First-principles data

crystal & space group & system & method & average electron effective mass [mₑ] \\
\hline
YGaAl$_{2}$N$_{4}$ & No. 111 & -1% uniaxial strain along [001] & PBEsol & 0.24 \\
2H-WSe$_{2}$ & - & -0.5% biaxial strain in the (0001) plane & PBE+D3(BJ) & 0.43 \\